First-principles data

cubic yttrium oxide in Ia3̄, oxygen-hydrogen pair (Oᵢ–Hᵢ), charge 0, spin 1/2, about C1 symmetry, nucleus: Y with 7 O at 2.25 to 2.36 Å, 2.25 Å from the atom with the most spin / hybrid DFT (HSE06) (remark: this charge is never the stable one; the isotropic part lacks core polarization) / ⁸⁹Y isotropic hyperfine coupling constant 8.43 MHz / Y-89 axial HFCC b (A∥ = a_iso + 2b) -0.57 MHz